DFT results

crystal & symmetry & method & calculated smallest direct band-gap energy Eg,dir [eV] \\
\hline
Mg3CdSe4 & P-43m & HSE & 2.99 \\
NaAlSi2O6 jadeite & - & HSE & 7.52 \\